{"formula": "Y₃Zr₂N₄", "sg": "P-3m1", "case": "Sn incorporated on the Zr sublattice, sublattice concentration 1/8", "xc": "PBEsol", "density of states within about 0.4 eV of the Fermi energy [states/eV per atom]": 0.420}
{"formula": "Ti₃TaIn₂C₂", "sg": "P3m1", "xc": "HSE06", "density of states within about 0.4 eV of the Fermi energy [states/eV per atom]": 0.267}